{"compound": "freestanding ZrO2 membrane with (112) faces and 8 cation layers, derived from the tetragonal P42/nmc polymorph", "system": "orientation given for a 3.6 × 3.6 × 5.2 Å bulk cell, each surface carrying 3 adsorbed NH3 per 37 Å²", "method": "r2SCAN+rVV10", "remark": "the same calculation in HSE06 missed its lab check; it may have no barrier to the lower form; some molecules are loosely bound and turn easily; sensitive to the arrangement of H; only metastable; the k-mesh can miss a band edge", "ionization energy (IE) from the bulk VBM to the mean vacuum level of the two faces [eV]": 5.51}
{"compound": "Pt in place of one Ta atom 4.0 Å below the Al-terminated Al3Ta(110) surface", "method": "rev-vdW-DF2", "z(Pt) − z(top atoms of clean surface) [Å]": -3.49, "Δr(Pt) relative to the lattice site [Å]": 0.48, "closest platinum–aluminum contact distance [Å]": 2.63, "Bader effective charge of Pt [e]": -2.60, "maximum host-atom displacement Δr_max [Å]": 0.19}
{"compound": "m-phase (P21/c) ZrO2 containing 12.5 at.% Y on a cation basis and compensating V_O on 3.12% of the O sites, with Y successively filling adjacent cation planes parallel to (001) of the polar phase", "system": "Zr28Y4O62 cell at its equilibrium lattice parameters", "method": "DFT (LDA)", "shortest cell edge in the pseudocubic setting [Å]": 5.133, "intermediate pseudocubic lattice parameter [Å]": 5.194, "maximum pseudocubic lattice parameter [Å]": 5.278}
{"compound": "gas-phase conversion of AlH(CH3)2 to AlH(SiHCl2)(CH3) via silylation by SiH2Cl2 with release of CH4", "method": "r2SCAN-D4//ωB97X-D3(BJ)", "remark": "not checked against measurements", "Δ‡H at 298 K (singlet PES, referenced to separated reactants) [kJ mol⁻¹]": 97.5}
{"compound": "the aqueous oxidation of the Si-Ge bond of Si(GeH3)2(OH)-GeH3 (a cluster model of SiGe) by peracetic acid", "system": "3 further explicit waters, etchant at 1 mol/L, multistep oxidation", "method": "r2SCAN-D4/SMD//B3LYP-D4", "remark": "this method missed its lab check; the change with temperature is unreliable; ωB97M-V's barriers for Ge and SiGe are far above those from measured etch rates", "per-bond log10 TST rate (rate in s⁻¹) for 1 M etchant at T = 80 °C": 1.2}
{"compound": "the reaction BF* + H* → HF* + B* on Mo(321)", "method": "RPBE//rev-vdW-DF2", "remark": "not checked against measurements", "reaction energy with each species adsorbed separately [eV]": 1.64}
{"compound": "quartz (O2Si)", "space_group": "No. 154", "system": "Pt_{Si} defect, charge +1, spin 1/2, about C2 symmetry, nucleus: Pt with 4 O at 1.83 to 1.89 Å, part of the defect and with the most spin", "method": "hybrid DFT (HSE06)", "remark": "transition-metal guests' couplings missed their lab check; the ground state is unsure; much of the isotropic part may be the PAW potential's error; the orbital term is left out, and may be large", "¹⁹⁵Pt principal hyperfine coupling constant (smallest in magnitude) [MHz]": -889, "intermediate-magnitude principal value of the ¹⁹⁵Pt hyperfine tensor [MHz]": -900, "largest-magnitude principal value of the ¹⁹⁵Pt hyperfine tensor [MHz]": -1063, "core-polarization part of the isotropic ¹⁹⁵Pt hyperfine coupling [MHz]": -762}
{"compound": "gas-phase dissociative electron attachment e⁻ + dmp → (CH3)2NCH2CHCH2 + H⁻", "system": "parent molecule: 3-dimethylaminopropyl radical", "method": "ωB97M-V//ωB97X-D3(BJ)", "remark": "not checked against measurements", "thermochemical threshold Eth(0 K) [eV]": 0.64}
{"compound": "a-SiCN:H (39 at.% H, Si36N22C28H54)", "system": "reaction Si-CH3 + HF → Si-F + CH4 of one molecule with one Si-CH3 bond, for the bond with the lowest-energy transition state found", "method": "r2SCAN on r2SCAN+rVV10 geometries", "remark": "barely checked against measurements; the glass is a bond-switching model; probably about 0.2 eV too low, to judge by coupled cluster on molecules", "energy barrier relative to the most stable pre-reaction complex at the bond [eV]": 1.78}
{"compound": "Ag(001)/P4mm-PbZr0.5Ti0.5O3(001)/Ag(001) junction in short circuit", "system": "17 cation planes thick, ending in PbO, ordered alloy, fcc Ag strained to fit the film, single domain", "method": "r2SCAN+rVV10", "remark": "this method missed its lab check; an interface reacted; includes any change in the interface's bonding", "change in electron barrier height on polarisation reversal (pointing away from the electrode minus towards it) [eV]": 0.31, "change in electron Schottky barrier height on polarization reversal, scaled to a thick film (P away from minus toward the electrode) [eV]": 0.32, "screening length λ_eff [Å]": 0.017}
{"compound": "HfSb (hafnium antimonide)", "space_group": "No. 198", "system": "r²SCAN geometry", "method": "r2SCAN + Boltzmann transport with a constant mean free path", "remark": "this method missed its lab check; the mean Hall coefficient's sign depends on the scattering that is assumed; the bands' parts of the mean Hall coefficient nearly cancel, so unequal scattering could change even its sign", "normal Hall coefficient at 295 K (low field, negative for n-type conduction) [×10⁻¹⁰ m³/C]": 1.01}
{"compound": "dissociation step *CH2C(O)CHCO → *CH2C(CH)O + *CO on the (111) facet of Ni", "method": "harmonic transition-state theory on RPBE//rev-vdW-DF2", "log10(kf/s⁻¹) at 200 °C": 8.3, "log10(kf/s⁻¹) at 300 °C": 9.2, "log10(kf/s⁻¹) at 400 °C": 9.9, "log10(k_rev/s⁻¹) at 300 °C, per site at unit coverages": 3.1}
{"compound": "amorphous In-Ga-Zn oxide (In:Ga:Zn = 4:2:3)", "system": "O atom (bonded to 4 In; 3.96 Å from the defect) at interstitial H (charge -1; as a hydroxyl; nearest metals Zn at 2.4 Å, Zn at 2.4 Å, Ga at 2.5 Å, Zn at 2.6 Å and Ga at 2.8 Å)", "method": "HSE06 on r2SCAN geometries", "remark": "such values missed their lab check; a learned potential made the glass; it may ionize in a larger cell; metals trap two of the electrons, and in HSE06 such forms are almost never as stable as charge +1", "¹⁷O C_Q [MHz]": 2.91}
{"compound": "V_O near the a-Al2O3/a-InGaZnO4 interface", "system": "z = 0.4 Å into a-Al2O3 (z = 0 at interface 2), bonding neighbors: 2 Al, 2 In, EF = 0 at the a-InGaZnO4 VBM, O2 molecules as chemical potential reference", "method": "DFT (r2SCAN)", "remark": "one site in one model; not checked against measurements", "E_f (q = +1) [eV]": 3.52, "E_f (q = 0) [eV]": 5.19}
{"compound": "L12 Tl3Y", "system": "r²SCAN geometry", "method": "DFT (r2SCAN)", "mean Fermi velocity vF [×10⁵ m/s]": 10.1}
{"compound": "the gas-phase dissociation MoCl4(OMe) → MoCl3(OMe) + Cl", "method": "B2GP-PLYP-D3(BJ)//ωB97X-D3(BJ)", "remark": "not checked against measurements", "bond dissociation energy D_0 [eV]": 2.53}
{"compound": "the gas-phase reaction SiMe3(NEt2) + HF → SiMe3F + HNEt2", "method": "CCSD(T)//PBE0-D3(BJ)", "remark": "not checked against measurements", "enthalpy of reaction at 298 K [kJ mol⁻¹]": -96.2}
{"compound": "amorphous InGaZnO4 of low density (5.24 g/cm³)", "system": "Ga atom (bonded to 4 O; 3.09 Å from the defect) at interstitial H (charge +1; as a hydroxyl; nearest metals Ga at 2.4 Å, Zn at 2.7 Å, Zn at 2.9 Å, Zn at 2.9 Å and Ga at 3.1 Å)", "method": "HSE06 on r2SCAN geometries", "remark": "such values missed their lab check; a learned potential made the glass", "⁷¹Ga C_Q [MHz]": -19.4}
{"compound": "gas-phase dissociative ionization e⁻ + AlH(NMe2)2 → Al(NMe2)2⁺ + H + 2 e⁻", "method": "B2GP-PLYP-D3(BJ)//ωB97X-D3(BJ)", "remark": "not checked against measurements", "thermochemical threshold Eth(0 K) [eV]": 9.84}
{"compound": "the reaction C2H4* → 2 CH2* on Si-terminated Mo3Si(110)", "method": "r2SCAN+rVV10//rev-vdW-DF2", "remark": "the same calculation in rev-vdW-DF2 missed its lab check", "forward activation barrier from the adsorbed reactant [eV]": 0.95, "transition-state energy relative to the gas-phase reactant [eV]": 0.08}
{"compound": "gas-phase reaction GaBr2 → GaBr + Br", "method": "ωB97M-V//PBE0-D3(BJ)", "remark": "not checked against measurements", "BDE_298 [kJ mol⁻¹]": 137.1, "G(products) − G(reactants) at 298 K and 1 bar [kJ mol⁻¹]": 106, "G(products) − G(reactants) at 500 K and 1 bar [kJ mol⁻¹]": 85, "G(products) − G(reactants) at 700 K and 1 bar [kJ mol⁻¹]": 63}
{"compound": "aqueous conversion of [In(C6H8N3O2)(H2O)3]²⁺ (octahedral, singlet, ligand bound by 1 amine N, 1 carboxyl O and 1 ring N, protonated at ring N) to [In(C6H10N3O2)(OH)2(H2O)3]²⁺ (octahedral, singlet, ligand bound by 1 carboxyl O, protonated at amine N and ring N ×2)", "system": "balanced by liquid water; ligand, in any protonation state: L-histidinate", "method": "ωB97M-V/SMD//B3LYP-D4 with 12 explicit outer waters and a learned potential's vibrations", "remark": "not checked against measurements; unsure by about 10 kJ/mol; a structure keeps a stray imaginary mode", "Gibbs energy change under standard-state conditions at 25 °C [kJ mol⁻¹]": 29.0}
{"compound": "Hf_Mo defect in a free-standing 2H-MoTe2 monolayer", "method": "r2SCAN+rVV10", "remark": "such values missed their lab check", "E(+1/0) - E_VBM [eV]": -0.13, "E_CBM - E(+1/0) [eV]": 1.30, "ε(+1/0) vs. vacuum [eV]": -5.21, "E(0/-1) - E_VBM [eV]": 0.46, "E_CBM - E(0/-1) [eV]": 0.71, "ε(0/-1) vs. vacuum [eV]": -4.61}
{"compound": "gaseous Ru(OH)3", "system": "name: trihydroxoruthenium", "method": "binary-encounter-Bethe (BEB) theory on Hartree-Fock orbitals with an ωB97M-V threshold", "remark": "not checked against measurements; Hartree-Fock's electronic state may differ from DFT's", "total electron ionization cross section at 10 eV [Å²]": 0.0584, "total electron ionization cross section at 12 eV [Å²]": 0.187, "total electron ionization cross section at 15 eV [Å²]": 0.838, "total electron ionization cross section at 20 eV [Å²]": 2.65, "total electron ionization cross section at 30 eV [Å²]": 5.72, "total electron ionization cross section at 50 eV [Å²]": 8.59}